Computed values

La₂Rh₄ZnGe₃ (P4̄m2, tetragonal) / r2SCAN / density of states within about 0.4 eV of the Fermi level 0.580 states/eV per atom
Hf₄ZnN₂S (P6̄m2, hexagonal), Se dopant on a N site, site fraction 1/8 / HSE03 / density of states within about 0.4 eV of the Fermi level 0.294 states/eV per atom
Mg₂Pd₃Sn₂ (R3m, rhombohedral), neutral Mg on the Pd site (site 1 of 3), 28-atom supercell / HSE06 / density of states within about 0.4 eV of the Fermi level 0.326 states/eV per atom
Ba₃Nb₂TiO₉ (P3̄m1, trigonal), neutral Ba vacancy (site 1 of 2), 30-atom supercell / WC / density of states within about 0.4 eV of the Fermi level 0.178 states/eV per atom
Ba₂NiGe (R3m, rhombohedral), neutral Ni vacancy, 28-atom supercell / PBEsol / density of states within about 0.4 eV of the Fermi level 0.860 states/eV per atom
TaTiMo₂Al₁₂ (Fmmm, orthorhombic), Ge dopant on an Al site (next to 8 Al and 4 Mo), site fraction 1/24 / PBEsol / density of states within about 0.4 eV of the Fermi level 0.381 states/eV per atom
Sc₄PdAu₂Ga (R3̄m, rhombohedral) / r2SCAN+SOC / density of states within about 0.4 eV of the Fermi level 0.633 states/eV per atom
MgLa₃Al₂ (P4/mmm, tetragonal) / OFR2 / density of states within about 0.4 eV of the Fermi level 0.749 states/eV per atom
D022 VAl3 (I4/mmm), Ag substituting for V, 1 in 9 / HSE06 / density of states within about 0.4 eV of the Fermi level 0.158 states/eV per atom
CoNiAgCu (Pmm2, orthorhombic) / r2SCAN+rVV10 / density of states within about 0.4 eV of the Fermi level 0.691 states/eV per atom / spin polarisation near the Fermi level -56.86 % / largest spin moment on one atom 2.078 μB
MgZr₁₂Al₃ (P4/mmm, tetragonal), Ni dopant on an Al site (site 2 of 2), site fraction 1/6 / PBEsol / density of states within about 0.4 eV of the Fermi level 0.956 states/eV per atom
PdTe₂ (P3̄m1, trigonal) / r2SCAN+D3(BJ) / density of states within about 0.4 eV of the Fermi level 0.426 states/eV per atom